Relaxed structures from a DFT study of the reaction O-H* + GeCl4 + H2O → O-GeCl3* + HCl + H2O (first ligand exchange) on α-cristobalite SiO2(101) with 4.9 single silanols per nm²

They can include metastable forms, forms that only their symmetry keeps from distorting, and reference structures, such as a clean host or a free molecule. Many lattices were held, and may come from another functional. Learned potentials proposed many of the starting structures, and made any amorphous part.

A slab (4 Cl, 1 Ge, 18 H, 65 O and 32 Si atoms), relaxed in r2SCAN+rVV10 with the first 40 atoms held:
120
Lattice="12.8567 0 0 -2.0524 12.6918 0 0 0 25" pbc="T T F"
H 7.08 2.814 6
H 3.353 5.987 6
H -0.375 9.16 6
H 8.755 12.333 6
H 1.73 0.184 6.474
H 10.859 3.357 6.474
H 7.132 6.53 6.474
H 3.405 9.703 6.474
O 5.86 1.102 7.332
O 2.133 4.275 7.332
O 11.262 7.448 7.332
O 7.535 10.621 7.332
Si 6.589 2.542 7.355
Si 2.862 5.715 7.355
Si -0.866 8.888 7.355
Si 8.264 12.061 7.355
Si 2.254 0.295 7.843
O 9.267 0.518 7.774
Si 11.383 3.467 7.843
O 5.539 3.691 7.774
Si 7.656 6.64 7.843
O 1.812 6.864 7.774
Si 3.929 9.813 7.843
O 10.941 10.037 7.774
O 0 2.816 7.898
O 9.129 5.989 7.898
O 5.402 9.162 7.898
O 1.675 12.335 7.898
Si 5.232 0.017 8.345
O 2.383 1.84 8.29
Si 1.505 3.19 8.345
O 11.512 5.013 8.29
Si 10.634 6.363 8.345
O 7.785 8.186 8.29
Si 6.907 9.536 8.345
O 4.058 11.358 8.29
O 7.806 2.577 8.414
O 4.078 5.75 8.414
O 0.351 8.923 8.414
O 9.481 12.096 8.414
Si 9.11 1.723 8.849
Si 10.778 11.238 8.844
O 10.409 2.68 8.864
Si 5.378 4.891 8.857
O 6.681 5.848 8.865
Si 1.647 8.064 8.85
O 2.955 9.016 8.869
O -0.772 12.188 8.868
O 5.256 0.625 9.846
O 1.552 3.842 9.816
O 10.65 7.012 9.826
O 6.919 10.164 9.833
O 8.958 1.146 10.348
O 1.412 7.479 10.337
O 10.541 10.649 10.329
O 5.195 4.313 10.354
O 0.218 2.072 11.204
O 9.288 5.26 11.211
Si 4.65 0.34 11.319
Si 0.935 3.523 11.266
Si 10.045 6.685 11.28
O 5.558 8.445 11.279
Si 6.304 9.877 11.293
O 1.832 11.605 11.278
O -0.137 4.673 11.639
O 3.634 1.527 11.72
O 8.991 7.84 11.714
O 5.282 11.045 11.717
Si -1.717 10.802 11.824
Si 9.499 1.325 11.865
Si 5.716 4.485 11.882
Si 1.958 7.609 11.853
O -0.262 10.123 11.91
O 3.437 6.976 11.959
O 10.979 0.716 12.07
O 7.197 3.868 12.059
Si 12.531 1.052 12.348
O 9.586 2.878 12.298
O 5.833 6.043 12.295
O 2.099 9.155 12.312
Si 1.245 10.531 12.344
O -1.568 12.348 12.254
O 5.84 0.344 12.42
O 2.109 3.568 12.37
Si 8.731 4.245 12.358
O 11.226 6.712 12.38
Si 4.946 7.39 12.36
O 7.52 9.929 12.371
Si 8.831 9.067 12.738
O 8.487 0.494 12.802
Si 3.411 2.711 12.81
O 4.702 3.683 12.847
Si -0.336 5.821 12.764
O 0.956 6.793 12.828
O 10.123 10.016 12.819
Si 5.134 12.239 12.803
O -0.108 1.735 13.809
O 8.897 4.98 13.806
O 5.102 8.008 13.845
O 1.308 11.226 13.8
H 0.794 1.696 14.165
H 9.777 4.922 14.203
O -0.702 5.143 14.196
O 2.992 2.132 14.263
H 4.41 8.521 14.29
O 8.507 8.504 14.266
O 5.015 11.53 14.28
H -0.317 4.281 14.39
H 8.446 7.544 14.367
H 1.638 10.713 14.554
H 3.592 1.585 14.79
H 6.009 10.444 14.76
H 7.364 9.304 14.903
Cl 6.629 1.537 15.289
O 6.608 9.841 15.348
Ge 4.11 12.115 15.799
Cl 3.336 9.915 15.87
H 6.854 10.352 16.141
Cl 4.192 0.032 16.564
Cl 5.557 11.86 17.409

A slab (4 Cl, 1 Ge, 18 H, 65 O and 32 Si atoms), relaxed in r2SCAN+rVV10 with the first 40 atoms held:
120
Lattice="12.8567 0 0 -2.0524 12.6918 0 0 0 25" pbc="T T F"
H 7.08 2.814 6
H 3.353 5.987 6
H -0.375 9.16 6
H 8.755 12.333 6
H 1.73 0.184 6.474
H 10.859 3.357 6.474
H 7.132 6.53 6.474
H 3.405 9.703 6.474
O 5.86 1.102 7.332
O 2.133 4.275 7.332
O 11.262 7.448 7.332
O 7.535 10.621 7.332
Si 6.589 2.542 7.355
Si 2.862 5.715 7.355
Si -0.866 8.888 7.355
Si 8.264 12.061 7.355
Si 2.254 0.295 7.843
O 9.267 0.518 7.774
Si 11.383 3.467 7.843
O 5.539 3.691 7.774
Si 7.656 6.64 7.843
O 1.812 6.864 7.774
Si 3.929 9.813 7.843
O 10.941 10.037 7.774
O 0 2.816 7.898
O 9.129 5.989 7.898
O 5.402 9.162 7.898
O 1.675 12.335 7.898
Si 5.232 0.017 8.345
O 2.383 1.84 8.29
Si 1.505 3.19 8.345
O 11.512 5.013 8.29
Si 10.634 6.363 8.345
O 7.785 8.186 8.29
Si 6.907 9.536 8.345
O 4.058 11.358 8.29
O 7.806 2.577 8.414
O 4.078 5.75 8.414
O 0.351 8.923 8.414
O 9.481 12.096 8.414
Si 1.642 8.065 8.848
Si 10.778 11.238 8.847
Si 9.109 1.721 8.857
O 10.41 2.677 8.865
Si 5.379 4.896 8.86
O 6.683 5.85 8.865
O 2.956 9.011 8.87
O -0.771 12.188 8.868
O 5.22 0.613 9.846
O 1.54 3.838 9.819
O 10.718 7.006 9.814
O 6.941 10.131 9.852
O 1.368 7.493 10.332
O 10.533 10.651 10.328
O 8.94 1.168 10.366
O 5.206 4.38 10.385
O 0.209 2.066 11.217
O 9.278 5.263 11.159
Si 10.045 6.687 11.23
Si 4.649 0.37 11.34
Si 0.912 3.523 11.267
O 5.469 8.474 11.266
Si 6.302 9.868 11.308
O 1.866 11.62 11.418
O 8.988 7.866 11.547
O -0.169 4.672 11.629
O 3.626 1.562 11.715
O 5.313 11.081 11.682
Si -1.746 10.791 11.833
Si 9.471 1.349 11.892
Si 5.691 4.545 11.925
O 3.371 6.958 11.924
Si 1.896 7.619 11.85
O -0.282 10.124 11.904
O 10.951 0.746 12.078
O 7.181 3.969 12.127
O 9.549 2.908 12.321
Si 4.852 7.424 12.33
O 2.079 9.155 12.33
O -1.615 12.336 12.275
O 5.882 0.437 12.381
Si 12.507 1.052 12.365
O 2.084 3.592 12.373
Si 8.737 4.297 12.353
O 5.765 6.103 12.402
O 11.176 6.707 12.382
O 7.463 9.789 12.443
Si 1.199 10.529 12.424
Si 8.835 8.978 12.703
O 8.46 0.534 12.846
Si 3.387 2.737 12.813
Si -0.381 5.815 12.758
O 0.902 6.798 12.826
O 10.084 9.982 12.797
Si 5.124 12.252 12.79
O 4.676 3.717 12.86
O -0.133 1.753 13.817
O 8.982 5.093 13.767
O 4.836 8.148 13.821
H 4.202 8.877 13.894
O 1.061 11.044 13.931
H 8.862 7.183 14.063
O 8.684 8.141 14.123
H 0.75 1.669 14.207
H 9.858 4.959 14.164
O -0.759 5.127 14.182
O 4.877 11.517 14.208
O 2.998 2.151 14.266
H -0.367 4.268 14.381
H 1.736 11.514 14.454
H 3.655 1.638 14.77
H 5.934 8.459 14.986
H 7.547 8.393 15.057
O 6.707 8.619 15.608
Cl 4.822 0.112 15.837
H 6.793 9.623 15.798
Cl 7.277 11.464 15.89
Ge 5.021 12.143 15.871
Cl 7.679 1.474 16.261
Cl 4.544 10.631 17.327

A slab (4 Cl, 1 Ge, 18 H, 65 O and 32 Si atoms), relaxed in r2SCAN+rVV10 with the first 40 atoms held:
120
Lattice="12.8567 0 0 -2.0524 12.6918 0 0 0 25" pbc="T T F"
H 7.08 2.814 6
H 3.353 5.987 6
H -0.375 9.16 6
H 8.755 12.333 6
H 1.73 0.184 6.474
H 10.859 3.357 6.474
H 7.132 6.53 6.474
H 3.405 9.703 6.474
O 5.86 1.102 7.332
O 2.133 4.275 7.332
O 11.262 7.448 7.332
O 7.535 10.621 7.332
Si 6.589 2.542 7.355
Si 2.862 5.715 7.355
Si -0.866 8.888 7.355
Si 8.264 12.061 7.355
Si 2.254 0.295 7.843
O 9.267 0.518 7.774
Si 11.383 3.467 7.843
O 5.539 3.691 7.774
Si 7.656 6.64 7.843
O 1.812 6.864 7.774
Si 3.929 9.813 7.843
O 10.941 10.037 7.774
O 0 2.816 7.898
O 9.129 5.989 7.898
O 5.402 9.162 7.898
O 1.675 12.335 7.898
Si 5.232 0.017 8.345
O 2.383 1.84 8.29
Si 1.505 3.19 8.345
O 11.512 5.013 8.29
Si 10.634 6.363 8.345
O 7.785 8.186 8.29
Si 6.907 9.536 8.345
O 4.058 11.358 8.29
O 7.806 2.577 8.414
O 4.078 5.75 8.414
O 0.351 8.923 8.414
O 9.481 12.096 8.414
Si 9.11 1.723 8.847
Si 1.643 8.064 8.847
Si 10.778 11.238 8.846
O 10.412 2.677 8.865
Si 5.379 4.894 8.86
O 6.683 5.848 8.865
O 2.954 9.013 8.871
O -0.77 12.187 8.868
O 5.253 0.62 9.845
O 1.553 3.831 9.82
O 10.713 6.996 9.818
O 6.895 10.141 9.858
O 8.934 1.153 10.345
O 1.374 7.486 10.331
O 10.54 10.653 10.328
O 5.203 4.351 10.375
O 0.269 2.006 11.199
O 9.316 5.217 11.161
Si 10.062 6.652 11.243
Si 4.675 0.318 11.322
Si 0.941 3.477 11.266
O 5.549 8.395 11.266
Si 6.336 9.811 11.341
O 1.912 11.552 11.309
O -0.154 4.602 11.645
O 8.998 7.808 11.591
O 3.623 1.474 11.723
Si 1.924 7.566 11.843
Si -1.736 10.759 11.832
Si 9.498 1.316 11.856
Si 5.711 4.488 11.912
O 3.407 6.934 11.896
O -0.257 10.109 11.886
O 5.306 10.954 11.854
O 10.98 0.71 11.999
O 7.205 3.904 12.081
Si 12.521 1.014 12.343
O 9.583 2.865 12.311
Si 8.754 4.246 12.339
Si 4.893 7.377 12.346
Si 1.243 10.498 12.338
O -1.597 12.296 12.311
O 5.883 0.362 12.396
O 2.123 3.547 12.363
O 5.775 6.03 12.412
O 11.217 6.663 12.373
O 2.073 9.101 12.36
O 7.537 9.775 12.423
O 8.486 0.496 12.794
Si 3.409 2.671 12.799
O 4.717 3.62 12.843
Si -0.356 5.76 12.76
O 0.941 6.729 12.818
Si 8.872 8.928 12.755
O 10.149 9.908 12.797
Si 5.151 12.229 12.837
O -0.161 1.752 13.786
O 8.953 5.015 13.771
O 4.879 8.099 13.816
O 1.319 11.225 13.785
H 4.139 8.705 13.944
H 8.735 7.174 14.127
H 0.704 1.654 14.21
H 9.839 4.945 14.159
O -0.724 5.079 14.191
O 8.739 8.143 14.181
O 3.005 2.09 14.258
H -0.406 4.18 14.342
O 4.928 11.72 14.378
H 0.948 10.798 14.56
H 3.601 1.479 14.712
H 6.14 9.24 15.134
Cl 8.383 11.817 15.2
H 7.578 8.796 15.353
Cl 7.394 2.007 15.488
H 7.61 10.716 15.456
O 6.892 9.387 15.725
Ge 6.758 0.017 15.807
Cl 4.662 0.092 16.26
Cl 5.605 11.813 17.475

A slab (4 Cl, 1 Ge, 18 H, 65 O and 32 Si atoms), relaxed in r2SCAN+rVV10 with the first 40 atoms held:
120
Lattice="12.8567 0 0 -2.0524 12.6918 0 0 0 25" pbc="T T F"
H 7.08 2.814 6
H 3.353 5.987 6
H -0.375 9.16 6
H 8.755 12.333 6
H 1.73 0.184 6.474
H 10.859 3.357 6.474
H 7.132 6.53 6.474
H 3.405 9.703 6.474
O 5.86 1.102 7.332
O 2.133 4.275 7.332
O 11.262 7.448 7.332
O 7.535 10.621 7.332
Si 6.589 2.542 7.355
Si 2.862 5.715 7.355
Si -0.866 8.888 7.355
Si 8.264 12.061 7.355
Si 2.254 0.295 7.843
O 9.267 0.518 7.774
Si 11.383 3.467 7.843
O 5.539 3.691 7.774
Si 7.656 6.64 7.843
O 1.812 6.864 7.774
Si 3.929 9.813 7.843
O 10.941 10.037 7.774
O 0 2.816 7.898
O 9.129 5.989 7.898
O 5.402 9.162 7.898
O 1.675 12.335 7.898
Si 5.232 0.017 8.345
O 2.383 1.84 8.29
Si 1.505 3.19 8.345
O 11.512 5.013 8.29
Si 10.634 6.363 8.345
O 7.785 8.186 8.29
Si 6.907 9.536 8.345
O 4.058 11.358 8.29
O 7.806 2.577 8.414
O 4.078 5.75 8.414
O 0.351 8.923 8.414
O 9.481 12.096 8.414
Si 9.11 1.722 8.849
Si 10.777 11.238 8.845
O 10.41 2.679 8.866
Si 5.378 4.891 8.856
O 6.68 5.848 8.866
Si 1.648 8.065 8.852
O 2.955 9.018 8.868
O -0.772 12.188 8.869
O 5.254 0.636 9.842
O 1.544 3.845 9.813
O 10.672 7.01 9.822
O 6.908 10.161 9.837
O 1.426 7.493 10.346
O 10.534 10.649 10.328
O 8.956 1.147 10.352
O 5.194 4.304 10.351
O 0.203 2.084 11.212
O 9.274 5.278 11.197
Si 4.64 0.347 11.308
Si 0.922 3.534 11.262
Si 10.042 6.7 11.268
O 5.544 8.46 11.304
Si 6.33 9.871 11.313
O 1.827 11.611 11.256
O -0.143 4.689 11.635
O 3.627 1.531 11.724
O 8.998 7.867 11.662
Si -1.736 10.802 11.826
O 5.32 11.05 11.761
Si 9.498 1.349 11.866
Si 5.714 4.482 11.878
Si 1.955 7.629 11.869
O -0.274 10.129 11.907
O 3.434 7.002 11.997
O 10.967 0.725 12.087
O 7.195 3.866 12.062
O -1.581 12.352 12.246
O 9.597 2.904 12.28
Si 8.729 4.264 12.347
O 5.827 6.039 12.281
O 2.079 9.177 12.335
Si 1.228 10.555 12.329
O 5.833 0.331 12.405
Si 12.524 1.057 12.354
O 2.104 3.585 12.356
O 11.211 6.717 12.382
Si 4.955 7.392 12.382
O 7.543 9.913 12.38
O 8.463 0.559 12.825
Si 3.397 2.723 12.805
O 4.7 3.679 12.848
Si -0.346 5.835 12.763
O 0.943 6.81 12.831
Si 8.845 9.038 12.762
O 10.126 10.013 12.829
Si 5.14 12.271 12.799
O -0.107 1.735 13.816
O 8.892 4.992 13.797
O 1.304 11.319 13.757
O 5.151 7.954 13.883
H 0.798 1.699 14.166
H 9.781 4.967 14.181
O -0.709 5.152 14.194
O 8.587 8.408 14.249
O 2.957 2.152 14.258
H 8.47 7.45 14.301
H 4.541 8.574 14.303
O 4.991 11.64 14.333
H -0.319 4.293 14.389
H 1.328 10.797 14.567
H 5.709 10.95 14.663
H 3.604 1.681 14.8
H 7.217 9.388 14.95
Cl 6.023 1.461 15.239
O 6.612 10.043 15.356
Cl 3.264 9.919 15.781
Ge 3.803 12.084 15.966
H 7.06 10.437 16.111
Cl 1.87 12.505 16.918
Cl 5.316 12.028 17.48

A slab (4 Cl, 1 Ge, 18 H, 65 O and 32 Si atoms), relaxed in r2SCAN+rVV10 with the first 40 atoms held:
120
Lattice="12.8567 0 0 -2.0524 12.6918 0 0 0 25" pbc="T T F"
H 7.08 2.814 6
H 3.353 5.987 6
H -0.375 9.16 6
H 8.755 12.333 6
H 1.73 0.184 6.474
H 10.859 3.357 6.474
H 7.132 6.53 6.474
H 3.405 9.703 6.474
O 5.86 1.102 7.332
O 2.133 4.275 7.332
O 11.262 7.448 7.332
O 7.535 10.621 7.332
Si 6.589 2.542 7.355
Si 2.862 5.715 7.355
Si -0.866 8.888 7.355
Si 8.264 12.061 7.355
Si 2.254 0.295 7.843
O 9.267 0.518 7.774
Si 11.383 3.467 7.843
O 5.539 3.691 7.774
Si 7.656 6.64 7.843
O 1.812 6.864 7.774
Si 3.929 9.813 7.843
O 10.941 10.037 7.774
O 0 2.816 7.898
O 9.129 5.989 7.898
O 5.402 9.162 7.898
O 1.675 12.335 7.898
Si 5.232 0.017 8.345
O 2.383 1.84 8.29
Si 1.505 3.19 8.345
O 11.512 5.013 8.29
Si 10.634 6.363 8.345
O 7.785 8.186 8.29
Si 6.907 9.536 8.345
O 4.058 11.358 8.29
O 7.806 2.577 8.414
O 4.078 5.75 8.414
O 0.351 8.923 8.414
O 9.481 12.096 8.414
Si 10.782 11.24 8.848
Si 9.107 1.722 8.853
O 10.41 2.677 8.864
Si 5.377 4.891 8.859
O 6.68 5.848 8.866
Si 1.644 8.064 8.85
O 2.955 9.012 8.869
O -0.772 12.194 8.867
O 5.286 0.65 9.828
O 1.545 3.838 9.819
O 10.667 7.013 9.82
O 6.906 10.122 9.853
O 1.369 7.497 10.335
O 10.581 10.673 10.348
O 8.936 1.158 10.358
O 5.189 4.318 10.359
O 0.119 2.127 11.201
O 9.213 5.331 11.206
O 1.852 11.604 11.21
Si 4.636 0.358 11.271
Si 0.888 3.553 11.257
Si 10.012 6.737 11.261
Si 6.298 9.914 11.334
O 5.52 8.502 11.432
O 3.572 1.529 11.604
O -0.151 4.735 11.61
O 8.996 7.939 11.629
O 5.311 11.143 11.675
Si 1.925 7.633 11.848
Si 9.429 1.377 11.887
Si 5.663 4.498 11.9
O 3.388 6.966 11.907
Si -1.737 10.87 11.862
O -0.265 10.244 12.038
O 10.899 0.755 12.127
O 7.152 3.908 12.115
O 9.551 2.944 12.27
O 5.751 6.049 12.333
O 2.081 9.184 12.289
Si 1.28 10.584 12.339
O -1.627 12.426 12.273
O 5.776 0.4 12.418
Si 12.45 1.116 12.361
O 2.052 3.556 12.38
Si 8.691 4.307 12.358
O 11.173 6.739 12.385
Si 4.857 7.398 12.429
O 7.51 9.961 12.415
Si 3.358 2.668 12.739
Si 8.829 9.09 12.748
O 8.381 0.614 12.844
O 4.64 3.648 12.829
Si -0.373 5.863 12.753
O 0.907 6.847 12.836
O 10.102 10.073 12.835
Si 5.073 12.285 12.807
O -0.173 1.829 13.811
O 8.901 5.037 13.807
O 1.438 11.308 13.793
O 4.699 7.921 13.937
H 0.739 1.794 14.141
O 2.994 1.94 14.154
H 9.803 4.99 14.159
O -0.734 5.142 14.169
O 8.593 8.401 14.218
H 2.284 11.174 14.241
H 3.3 1.029 14.255
H -0.413 4.24 14.293
H 8.63 7.435 14.252
O 4.795 11.633 14.261
H 5.326 8.494 14.418
H 5.444 10.988 14.606
H 7.25 9.211 15.056
O 6.375 9.586 15.295
Cl 2.981 9.584 16.296
H 6.316 9.593 16.256
Cl 4.622 0.344 16.634
Ge 3.271 11.264 17.546
Cl 5.351 11.454 17.954
Cl 2.248 10.972 19.374

A slab (4 Cl, 1 Ge, 18 H, 65 O and 32 Si atoms), relaxed in r2SCAN+rVV10 with the first 40 atoms held:
120
Lattice="12.8567 0 0 -2.0524 12.6918 0 0 0 25" pbc="T T F"
H 7.08 2.814 6
H 3.353 5.987 6
H -0.375 9.16 6
H 8.755 12.333 6
H 1.73 0.184 6.474
H 10.859 3.357 6.474
H 7.132 6.53 6.474
H 3.405 9.703 6.474
O 5.86 1.102 7.332
O 2.133 4.275 7.332
O 11.262 7.448 7.332
O 7.535 10.621 7.332
Si 6.589 2.542 7.355
Si 2.862 5.715 7.355
Si -0.866 8.888 7.355
Si 8.264 12.061 7.355
Si 2.254 0.295 7.843
O 9.267 0.518 7.774
Si 11.383 3.467 7.843
O 5.539 3.691 7.774
Si 7.656 6.64 7.843
O 1.812 6.864 7.774
Si 3.929 9.813 7.843
O 10.941 10.037 7.774
O 0 2.816 7.898
O 9.129 5.989 7.898
O 5.402 9.162 7.898
O 1.675 12.335 7.898
Si 5.232 0.017 8.345
O 2.383 1.84 8.29
Si 1.505 3.19 8.345
O 11.512 5.013 8.29
Si 10.634 6.363 8.345
O 7.785 8.186 8.29
Si 6.907 9.536 8.345
O 4.058 11.358 8.29
O 7.806 2.577 8.414
O 4.078 5.75 8.414
O 0.351 8.923 8.414
O 9.481 12.096 8.414
Si 10.773 11.236 8.848
Si 9.109 1.721 8.852
O 10.409 2.677 8.865
Si 5.379 4.894 8.854
O 6.682 5.849 8.865
Si 1.65 8.065 8.855
O 2.953 9.022 8.866
O -0.772 12.184 8.869
O 5.236 0.615 9.848
O 1.54 3.828 9.826
O 10.678 7.012 9.818
O 6.933 10.186 9.821
O 10.493 10.657 10.326
O 8.937 1.153 10.356
O 5.201 4.331 10.359
O 1.467 7.481 10.351
O 0.158 2.106 11.238
O 9.236 5.311 11.198
O 5.473 8.512 11.212
Si 4.611 0.409 11.322
Si 0.892 3.551 11.275
Si 10.008 6.735 11.252
Si 6.274 9.918 11.262
O 1.764 11.697 11.392
O -0.163 4.728 11.617
O 8.966 7.919 11.591
O 5.261 11.122 11.631
O 3.628 1.641 11.661
Si 11.047 10.806 11.838
Si 9.448 1.363 11.881
Si 5.693 4.55 11.889
Si 1.935 7.685 11.891
O -0.348 10.136 11.905
O 10.917 0.748 12.116
O 7.165 3.932 12.126
O 3.418 7.091 12.132
O 9.548 2.924 12.279
O 5.813 6.117 12.268
O 2.028 9.245 12.287
O -1.646 12.358 12.257
O 5.81 0.437 12.417
Si 12.476 1.07 12.372
O 2.048 3.603 12.405
Si 8.714 4.303 12.361
O 11.163 6.746 12.384
Si 4.959 7.483 12.363
O 7.434 9.916 12.389
Si 1.125 10.586 12.395
Si -0.378 5.873 12.746
Si 8.746 9.038 12.743
O 8.405 0.574 12.833
Si 3.383 2.776 12.799
O 0.903 6.856 12.823
O 10.023 10.026 12.825
Si 5.088 12.273 12.751
O 4.649 3.784 12.854
O -0.147 1.745 13.836
O 8.94 5.026 13.807
O 5.18 8.204 13.815
O 1.006 11.119 13.906
H 0.756 1.69 14.184
O 3.053 2.118 14.24
H 9.845 4.979 14.154
O -0.735 5.173 14.175
H 6.086 8.171 14.157
O 8.402 8.305 14.156
O 4.857 11.591 14.224
H -0.351 4.305 14.347
H 8.704 7.394 14.263
H 4.883 10.625 14.264
H 1.631 11.743 14.333
H 3.696 1.508 14.646
Cl -0.942 8.747 15.128
H 3.49 12.4 15.072
O 4.663 0.071 15.313
Cl 2.542 8.62 15.605
H 2.409 12.428 16.195
Ge 0.652 8.964 16.489
Cl 0.612 10.918 17.35
Cl 0.387 7.577 18.068

A slab (4 Cl, 1 Ge, 18 H, 65 O and 32 Si atoms), relaxed in r2SCAN+rVV10 with the first 40 atoms held:
120
Lattice="12.8567 0 0 -2.0524 12.6918 0 0 0 25" pbc="T T F"
H 7.08 2.814 6
H 3.353 5.987 6
H -0.375 9.16 6
H 8.755 12.333 6
H 1.73 0.184 6.474
H 10.859 3.357 6.474
H 7.132 6.53 6.474
H 3.405 9.703 6.474
O 5.86 1.102 7.332
O 2.133 4.275 7.332
O 11.262 7.448 7.332
O 7.535 10.621 7.332
Si 6.589 2.542 7.355
Si 2.862 5.715 7.355
Si -0.866 8.888 7.355
Si 8.264 12.061 7.355
Si 2.254 0.295 7.843
O 9.267 0.518 7.774
Si 11.383 3.467 7.843
O 5.539 3.691 7.774
Si 7.656 6.64 7.843
O 1.812 6.864 7.774
Si 3.929 9.813 7.843
O 10.941 10.037 7.774
O 0 2.816 7.898
O 9.129 5.989 7.898
O 5.402 9.162 7.898
O 1.675 12.335 7.898
Si 5.232 0.017 8.345
O 2.383 1.84 8.29
Si 1.505 3.19 8.345
O 11.512 5.013 8.29
Si 10.634 6.363 8.345
O 7.785 8.186 8.29
Si 6.907 9.536 8.345
O 4.058 11.358 8.29
O 7.806 2.577 8.414
O 4.078 5.75 8.414
O 0.351 8.923 8.414
O 9.481 12.096 8.414
Si 9.109 1.722 8.848
O 10.409 2.68 8.863
Si 5.378 4.891 8.853
O 6.679 5.85 8.866
Si 1.649 8.065 8.85
O 2.955 9.018 8.869
Si 10.778 11.238 8.85
O -0.773 12.19 8.867
O 5.265 0.627 9.84
O 1.544 3.842 9.818
O 10.668 7.015 9.819
O 6.889 10.166 9.836
O 8.942 1.147 10.344
O 1.442 7.478 10.343
O 10.547 10.661 10.341
O 5.191 4.31 10.351
O 0.12 2.138 11.209
O 9.172 5.364 11.201
Si 4.611 0.387 11.294
Si 0.878 3.569 11.256
Si 9.983 6.765 11.252
O 5.456 8.541 11.319
Si 6.253 9.958 11.305
O 1.74 11.679 11.278
O 3.597 1.611 11.602
O -0.166 4.755 11.591
O 8.978 7.976 11.595
O 5.26 11.169 11.684
Si 9.428 1.394 11.87
Si 5.672 4.514 11.885
Si 1.913 7.671 11.878
Si 11.061 10.852 11.864
O -0.329 10.208 12.03
O 10.893 0.768 12.13
O 7.148 3.913 12.13
O 3.384 7.046 12.112
O 9.565 2.968 12.214
O -1.651 12.415 12.248
Si 8.693 4.317 12.35
O 5.782 6.086 12.253
O 2.042 9.23 12.275
O 5.751 0.404 12.438
Si 12.447 1.114 12.357
O 2.036 3.599 12.386
O 11.139 6.749 12.386
Si 4.92 7.441 12.377
O 7.44 9.953 12.402
Si 1.197 10.609 12.371
Si 3.356 2.731 12.745
Si -0.402 5.876 12.735
O 8.359 0.669 12.821
O 4.624 3.734 12.84
O 0.87 6.874 12.828
Si 8.754 9.086 12.755
O 10.029 10.078 12.84
Si 5.073 12.318 12.832
O -0.159 1.812 13.812
O 8.922 5.012 13.809
O 5.049 8.045 13.899
O 1.375 11.251 13.852
H 0.758 1.785 14.128
O 2.988 2.013 14.162
H 9.825 4.955 14.155
O -0.747 5.155 14.155
H 5.949 8.241 14.202
O 8.423 8.356 14.172
H -0.396 4.267 14.296
H 8.756 7.459 14.297
O 5.033 11.738 14.326
H 3.407 1.165 14.354
H 1.976 10.726 14.42
H 4.363 11.105 14.637
H 3.821 9.043 14.739
O 3.298 9.766 15.148
Cl -0.412 8.641 15.228
Cl -1.731 11.857 15.629
H 3.156 9.531 16.071
Ge -0.787 10.226 16.574
Cl 1.067 10.884 17.399
Cl 10.85 9.518 18.151

A slab (4 Cl, 1 Ge, 18 H, 65 O and 32 Si atoms), relaxed in r2SCAN+rVV10 with the first 40 atoms held:
120
Lattice="12.8567 0 0 -2.0524 12.6918 0 0 0 25" pbc="T T F"
H 7.08 2.814 6
H 3.353 5.987 6
H -0.375 9.16 6
H 8.755 12.333 6
H 1.73 0.184 6.474
H 10.859 3.357 6.474
H 7.132 6.53 6.474
H 3.405 9.703 6.474
O 5.86 1.102 7.332
O 2.133 4.275 7.332
O 11.262 7.448 7.332
O 7.535 10.621 7.332
Si 6.589 2.542 7.355
Si 2.862 5.715 7.355
Si -0.866 8.888 7.355
Si 8.264 12.061 7.355
Si 2.254 0.295 7.843
O 9.267 0.518 7.774
Si 11.383 3.467 7.843
O 5.539 3.691 7.774
Si 7.656 6.64 7.843
O 1.812 6.864 7.774
Si 3.929 9.813 7.843
O 10.941 10.037 7.774
O 0 2.816 7.898
O 9.129 5.989 7.898
O 5.402 9.162 7.898
O 1.675 12.335 7.898
Si 5.232 0.017 8.345
O 2.383 1.84 8.29
Si 1.505 3.19 8.345
O 11.512 5.013 8.29
Si 10.634 6.363 8.345
O 7.785 8.186 8.29
Si 6.907 9.536 8.345
O 4.058 11.358 8.29
O 7.806 2.577 8.414
O 4.078 5.75 8.414
O 0.351 8.923 8.414
O 9.481 12.096 8.414
Si 10.773 11.237 8.848
Si 9.109 1.721 8.852
O 10.41 2.677 8.866
Si 5.379 4.894 8.854
O 6.682 5.849 8.865
Si 1.65 8.065 8.856
O 2.953 9.022 8.866
O -0.772 12.184 8.869
O 5.235 0.615 9.848
O 1.541 3.827 9.826
O 10.677 7.013 9.818
O 6.933 10.185 9.822
O 10.492 10.659 10.327
O 8.937 1.155 10.357
O 5.201 4.331 10.358
O 1.467 7.482 10.352
O 0.156 2.106 11.237
O 9.236 5.311 11.195
O 5.468 8.513 11.212
Si 4.609 0.407 11.321
Si 0.891 3.55 11.274
Si 10.007 6.735 11.251
Si 6.273 9.918 11.262
O 1.762 11.695 11.391
O -0.164 4.728 11.613
O 8.965 7.918 11.592
O 5.263 11.124 11.628
O 3.624 1.639 11.662
Si 11.044 10.806 11.839
Si 9.446 1.365 11.882
Si 5.69 4.55 11.889
Si 1.932 7.685 11.893
O -0.352 10.136 11.905
O 10.915 0.75 12.119
O 7.163 3.935 12.128
O 3.415 7.091 12.137
O 9.546 2.926 12.28
O 5.809 6.118 12.268
O 2.024 9.245 12.291
O -1.649 12.359 12.259
O 5.807 0.436 12.418
Si 12.474 1.072 12.373
O 2.045 3.602 12.405
Si 8.712 4.305 12.361
O 11.163 6.746 12.383
Si 4.957 7.485 12.364
O 7.431 9.913 12.39
Si 1.122 10.586 12.395
Si -0.38 5.871 12.745
Si 8.744 9.037 12.744
O 8.402 0.577 12.833
Si 3.381 2.775 12.798
O 0.901 6.854 12.824
O 10.021 10.025 12.826
Si 5.087 12.273 12.751
O 4.648 3.782 12.852
O -0.146 1.75 13.836
O 8.941 5.032 13.806
O 5.181 8.208 13.815
O 1 11.122 13.905
H 9.847 4.987 14.149
H 0.757 1.692 14.183
O 3.052 2.119 14.24
O -0.738 5.164 14.17
H 6.087 8.17 14.159
O 8.403 8.303 14.158
O 4.857 11.589 14.223
H -0.366 4.287 14.329
H 8.7 7.389 14.26
H 4.887 10.624 14.263
H 1.627 11.743 14.332
H 3.695 1.508 14.644
Cl -0.924 8.721 15.136
H 3.49 12.4 15.069
O 4.664 0.073 15.31
Cl 2.563 8.655 15.605
H 2.412 12.434 16.193
Ge 0.669 8.982 16.489
Cl 0.593 10.945 17.327
Cl 0.433 7.612 18.09
